| Crystal | System | Method | Remark | Result |
|---|---|---|---|---|
| α-quartz SiO2(0001) bearing 9.7 nm⁻² geminal silanols, OH-to-Cl exchanged at 9.7 nm⁻² | one impact of a neutral 50 eV Ar atom, incident along the normal, on a line that passes 1.93 Å from Cl 0.7 Å above the top and 0.54 Å from O 1.4 Å below the top, slab at 0 K | r2SCAN molecular dynamics | the slab is thin for this impact; one trajectory, not a mean | max. Ar depth relative to the highest host atom (positive below, negative above) 3.75 Å |
| β-Si3N4 (0001) with 6.0 NH2 and 6.0 NH per square nanometre, in which 6.0 NH2 per square nanometre have been exchanged for Cl | one impact of a neutral 25 eV Ar atom, incident along the normal, on a line that passes 0.08 Å from H 0.7 Å above the top and 0.49 Å from N 0.1 Å below the top, slab at 0 K | r2SCAN molecular dynamics | one trajectory, not a mean | max. Ar depth relative to the highest host atom (positive below, negative above) -0.19 Å; closest approach d_min of the incident particle to any Cl atom 2.40 Å; closest approach d_min of the incident particle to any H atom 1.42 Å; closest approach d_min of the incident particle to any N atom 1.85 Å; closest approach d_min of the incident particle to any Si atom 2.36 Å; energy of the most energetic Si recoil in the target 1.63 eV |